According to r2SCAN meta-GGA, Co3RuAl4 (R-3m) has an rms group velocity of electrons at the Fermi energy of 6.61 10⁵ m/s, an ω_p,a of 4.63 eV, a b-axis plasma frequency of 4.63 eV and a plasma frequency along the c axis of 3.99 eV. According to r2SCAN meta-GGA, B2 NiAl (Pm-3m) has an rms group velocity of electrons at the Fermi energy of 7.83 10⁵ m/s, an ω_p,a of 7.34 eV, a b-axis plasma frequency of 7.34 eV and a plasma frequency along the c axis of 7.34 eV. According to r2SCAN meta-GGA, C15 Ir₂Th has an rms group velocity of electrons at the Fermi energy of 3.35 10⁵ m/s, an ω_p,a of 4.13 eV, a b-axis plasma frequency of 4.13 eV and a plasma frequency along the c axis of 4.13 eV. At the r2SCAN meta-GGA level, Al₃FeTa₂ (P6₃/mmc, hexagonal) shows an rms group velocity of electrons at the Fermi energy of 3.33 10⁵ m/s, an ω_p,a of 2.57 eV, a b-axis plasma frequency of 2.57 eV and a plasma frequency along the c axis of 2.67 eV. At the r2SCAN meta-GGA level, ScNiAl (Imma) shows an rms group velocity of electrons at the Fermi energy of 4.44 10⁵ m/s. According to r2SCAN meta-GGA, MoRe3Al2 (P4mm) has an rms group velocity of electrons at the Fermi energy of 5.07 10⁵ m/s, an ω_p,a of 4.71 eV, a b-axis plasma frequency of 4.71 eV and a plasma frequency along the c axis of 2.94 eV. At the r2SCAN meta-GGA level, Al₄Ac (P6̄m2, hexagonal) shows an rms group velocity of electrons at the Fermi energy of 7.49 10⁵ m/s, an ω_p,a of 4.86 eV, a b-axis plasma frequency of 4.86 eV and a plasma frequency along the c axis of 4.86 eV. At the r2SCAN meta-GGA level, Ni₅Ce (P6/mmm, hexagonal) shows an rms group velocity of electrons at the Fermi energy of 2.71 10⁵ m/s, an ω_p,a of 3.10 eV, a b-axis plasma frequency of 3.10 eV and a plasma frequency along the c axis of 3.99 eV.